Computed values

| Formula | System | Theory | Remark | Result |
|---|---|---|---|---|
| H adsorbed on clean Ru(10-10), coverage 1.1 nm⁻² | 0.92 nm² surface cell | r²SCAN+rVV10 | r2SCAN+rVV10's magnetism here may be an artefact | mean Bader charge of added H bonded to 2 Ru -0.27 e; ⟨d(H–Ru)⟩ for added H bonded to 2 Ru 1.806 angstrom |
| initially unpassivated GaAs(110) with fluorine adsorbed to an areal density of 22.2 atoms/nm² | 1.35 nm² surface cell | r²SCAN+rVV10 | a rebuilt layer, which a real surface needn't reach | mean Bader charge of added F bonded to 2 Ga -0.76 e; ⟨d(F–Ga)⟩ for added F bonded to 2 Ga 1.947 angstrom |
| 1L-MoS2 after adsorption of 8.6 Cl/nm² | 1.40 nm² surface cell | r²SCAN+rVV10 | a rebuilt layer, which a real surface needn't reach; its electronic state is in doubt | mean net Bader charge on added Cl coordinated to 1 Mo and lying more than 0.6 Å below at least one of them -0.43 e; ⟨d(Cl–Mo)⟩ for added Cl with 1-fold Mo coordination and at least one bonded Mo more than 0.6 Å above it 2.235 angstrom |
| GaN(10-10) terminated with one F per top Ga and one H per top N, after adsorption of 8.1 HF per nm² | 0.99 nm² surface cell | r²SCAN+rVV10 | a rebuilt layer, which a real surface needn't reach | mean Bader charge of added H bonded to 1 N 0.40 e; ⟨d(H–N)⟩ for added H bonded to 1 N 1.020 angstrom |
| initially bare Ag(100), after adsorbing 24.1 O per nm² | 1.33 nm² cell | r²SCAN+rVV10 | a rebuilt layer, which a real surface needn't reach; the slab may be too thin | mean net Bader charge on added O coordinated to 4 Ag and lying more than 0.6 Å below at least one of them -1.00 e; ⟨d(O–Ag)⟩ for added O with 4-fold Ag coordination and at least one bonded Ag more than 0.6 Å above it 2.090 angstrom |
| rearranged bare monoclinic ZrO2(001) after adsorption of 0.9 HF/nm² | 1.07 nm² surface cell | r²SCAN+rVV10 | - | mean Bader charge of added F bonded to 2 Zr -0.81 e; ⟨d(F–Zr)⟩ for added F bonded to 2 Zr 2.271 angstrom |
| H-adsorbed β-Si3N4(0001) (rearranged, initially bare, 12.0 atoms/nm²) | 1.50 nm² surface cell | r²SCAN+rVV10 | a rebuilt layer, which a real surface needn't reach | mean Bader charge of added H bonded to 1 N 0.39 e; ⟨d(H–N)⟩ for added H bonded to 1 N 1.012 angstrom |
| O adsorbed on clean Ir(111), coverage 3.9 nm⁻² | 0.76 nm² surface cell | r²SCAN+rVV10 | - | ⟨Q_Bader⟩ for added O bound to 3 Ir at an fcc site -0.80 e; mean oxygen–iridium bond length for added oxygen bound to 3 iridium atoms in a face-centered cubic hollow site 2.047 angstrom |